First-principles data

Y$_{2}$Ir$_{3}$CuSi$_{4}$ (space group #115) | r2SCAN | resistivity times mean free path along worst axis 40.7 ×10⁻¹⁶ Ω m²
ordered Hg$_{0.5}$Cd$_{0.5}$Br$_{2}$ (space group #115) | r²SCAN+rVV10 | energy above hull 66 meV/atom | cohesive energy 2.06 eV/atom | density 5.39 g/cm³ | formation energy with spin-orbit coupling -0.727 eV/atom